First-principles data

Compound & Symmetry & System & Functional & Result \\
\hline
Ti3Pd2PtGe2Si & Amm2 & +3% uniaxial strain along [001], other dimensions held & PBEsol & density of states N(E) averaged over approximately E$_{F}$ ± 0.2 eV 0.543 states/eV per atom; total energy per atom referenced to zero strain 11.16 meV per atom; stress along the uniaxial loading direction (positive for tension) 7.787 GPa \\
LaScO & P4/nmm & - & r2SCAN & density of states N(E) averaged over approximately E$_{F}$ ± 0.2 eV 0.859 states/eV per atom; polycrystalline shear modulus in the Voigt-Reuss-Hill approximation 22.73 GPa; E$_{VRH}$ 59.85 GPa; stiffness matrix element C11 92.66 GPa; stiffness matrix element C12 49.20 GPa; stiffness matrix element C13 28.76 GPa \\
TaTiN & P4/nmm & - & r²SCAN+rVV10 & density of states N(E) averaged over approximately E$_{F}$ ± 0.2 eV 0.773 states/eV per atom \\
YGe$_{3}$ & Cmcm & P = 2 GPa & PBEsol & density of states N(E) averaged over approximately E$_{F}$ ± 0.2 eV 0.310 states/eV per atom; polycrystalline shear modulus in the Voigt-Reuss-Hill approximation 61.00 GPa; E$_{VRH}$ 149.8 GPa; Voigt-Reuss-Hill Poisson ratio ν$_{VRH}$ 0.228; longitudinal acoustic velocity (polycrystalline average) 5.154 km s⁻¹; isotropic aggregate V$_{S}$ 3.060 km s⁻¹ \\
Ta3RhFe2Al3 & P-62m & on the lattice of Hf3RhFe2Al3 & r²SCAN+rVV10 & density of states N(E) averaged over approximately E$_{F}$ ± 0.2 eV 0.565 states/eV per atom; DOS spin polarization near E$_{F}$ -2.32 %; maximum local spin moment 1.701 μ_B \\
LaLiIn & P6$_{3}$/mmc & - & PBEsol & density of states N(E) averaged over approximately E$_{F}$ ± 0.2 eV 0.778 states/eV per atom \\
WSi$_{4}$C$_{5}$ & R3m & - & GFN1-xTB (tight binding) & density of states N(E) averaged over approximately E$_{F}$ ± 0.2 eV 0.116 states/eV per atom \\
ordered Sr$_{0.5}$Ca$_{0.5}$PdIn$_{2}$Si & C2 & - & r²SCAN-L & density of states N(E) averaged over approximately E$_{F}$ ± 0.2 eV 0.273 states/eV per atom \\